DFT results

With SevenNet-0 (machine-learned potential), we obtain for Si5Ge3 (#215) (-0.75% uniaxial strain along [110]) a strain energy E_s of 0.364 meV atom⁻¹ and a uniaxial stress σ (positive in tension) of -0.722 GPa.
Calculations on alpha-sodium aluminate (-0.5% uniaxial strain along [1-100]) with DFT-PBEsol yield a strain energy E_s of 0.223 meV atom⁻¹ and a uniaxial stress σ (positive in tension) of -1.524 GPa.
With DFT-PBE, we obtain for GeSi2O6 (#5) (+0.5% biaxial strain in the (010) plane) a strain energy E_s of 0.127 meV atom⁻¹ and a mean in-plane stress σ_∥ (positive = tensile) of 0.531 GPa.
With rev-vdW-DF2, we obtain for SnBi2Te4 (#119) (-1% uniaxial strain along [001]) a strain energy E_s of 0.987 meV atom⁻¹ and a uniaxial stress σ (positive in tension) of -0.900 GPa.
Calculations on InGaN2 (P3m1) (+1% biaxial strain in the (10-10) plane) with GFN1-xTB (tight binding) yield a strain energy E_s of 1.475 meV atom⁻¹ and a mean in-plane stress σ_∥ (positive = tensile) of 1.559 GPa.
Calculations on Sn4S5Se2Te (Cm) (+2.25% biaxial strain in the (001) plane, other dimensions held) with DFT-PBEsol yield a strain energy E_s of 7.032 meV atom⁻¹ and a mean in-plane stress σ_∥ (positive = tensile) of 1.954 GPa.
With DFT (LDA), we obtain for Ge2ZrSnO6 (#160) (+2% biaxial strain in the (10-10) plane, other dimensions held) a strain energy E_s of 8.538 meV atom⁻¹ and a mean in-plane stress σ_∥ (positive = tensile) of 5.122 GPa.
With DFT-PBE, we obtain for Pb3SnS2Se2 (#47) (-2% uniaxial strain along [100]) a strain energy E_s of 2.097 meV atom⁻¹ and a uniaxial stress σ (positive in tension) of -1.173 GPa.
With MACE-MPA-0 (machine-learned potential), we obtain for HfWO5 (#6) (+3% biaxial strain in the (100) plane) a strain energy E_s of 27.57 meV atom⁻¹ and a mean in-plane stress σ_∥ (positive = tensile) of 10.39 GPa.
Calculations on InGa7Se4S4 (#8) (+2% uniaxial strain along [010], other dimensions held) with PBE+D3(BJ) yield a strain energy E_s of 2.440 meV atom⁻¹ and a uniaxial stress σ (positive in tension) of 1.795 GPa.
Calculations on In2TeS (#46) (+2% uniaxial strain along [100], other dimensions held) with DFT-r2SCAN yield a strain energy E_s of 2.395 meV atom⁻¹ and a uniaxial stress σ (positive in tension) of 1.316 GPa.
Calculations on Co2PtNiSi4 (#6) (+2.25% shear strain between [100] and [010]) with GFN1-xTB (tight binding) (remark: doubtful: it relaxed to a cell whose proportions differ from the given one's by over 8%) yield a strain energy E_s of 1.123 meV atom⁻¹ and a tangential stress of 1.173 GPa.
Calculations on Ba2ZrTiO6 (#123) (+1.6% uniaxial strain along [001]) with DFT-PBE yield a strain energy E_s of 2.469 meV atom⁻¹ and a uniaxial stress σ (positive in tension) of 3.526 GPa.
Calculations on GeSi2 (P3m1) (-0.8% biaxial strain in the (11-20) plane) with DFT-PBEsol yield a strain energy E_s of 1.616 meV atom⁻¹ and a mean in-plane stress σ_∥ (positive = tensile) of -1.565 GPa.
Calculations on α-germanium telluride (#160) (+1.6% biaxial strain in the (11-20) plane, other dimensions held) with CHGNet 0.3.0 (machine-learned potential) yield a strain energy E_s of 3.461 meV atom⁻¹ and a mean in-plane stress σ_∥ (positive = tensile) of 1.216 GPa.
Calculations on 1T-hafnium diselenide (#164) (+1.2% shear strain between [11-20] and [0001]) with PBE+D3(BJ) yield a strain energy E_s of 0.144 meV atom⁻¹ and a tangential stress of 0.179 GPa.
Calculations on BaSrHf2O6 (#123) (+1.5% biaxial strain in the (110) plane) with DFT-PBEsol yield a strain energy E_s of 6.248 meV atom⁻¹ and a mean in-plane stress σ_∥ (positive = tensile) of 4.855 GPa.
Calculations on In4PAsSb2 (#160) (+1% biaxial strain in the (0001) plane) with DFT-PBEsol yield a strain energy E_s of 1.847 meV atom⁻¹ and a mean in-plane stress σ_∥ (positive = tensile) of 0.960 GPa.
With DFT-PBEsol, we obtain for CdZnSnO4 (#51) (+1.5% uniaxial strain along [001]) a strain energy E_s of 0.996 meV atom⁻¹ and a uniaxial stress σ (positive in tension) of 1.732 GPa.
Calculations on Sn4Ge4Te9S3 (#1) (-4.5% uniaxial strain along [100]) with DFT (LDA) (remark: doubtful: it includes the strain energy of another functional's geometry) yield a strain energy E_s of -0.597 meV atom⁻¹.
Calculations on Nb7MoN8 (Pmm2) (+2.4% biaxial strain in the (010) plane, other dimensions held) with MACE-MPA-0 (machine-learned potential) yield a strain energy E_s of 24.11 meV atom⁻¹ and a mean in-plane stress σ_∥ (positive = tensile) of 14.28 GPa.
Calculations on Al2PAs (#160) (-3.6% biaxial strain in the (11-20) plane) with DFT-PBEsol yield a strain energy E_s of 28.61 meV atom⁻¹ and a mean in-plane stress σ_∥ (positive = tensile) of -5.887 GPa.
Calculations on HfSn3O8 (#21) (-2.25% biaxial strain in the (001) plane, other dimensions held) with SevenNet-0+D3(BJ) (machine-learned potential) yield a strain energy E_s of 14.38 meV atom⁻¹ and a mean in-plane stress σ_∥ (positive = tensile) of -7.667 GPa.
Calculations on Li2HfO3 (lithium hafnate) (#12) (+3% biaxial strain in the (001) plane, other dimensions held) with DFT (LDA) yield a strain energy E_s of 19.36 meV atom⁻¹ and a mean in-plane stress σ_∥ (positive = tensile) of 9.903 GPa.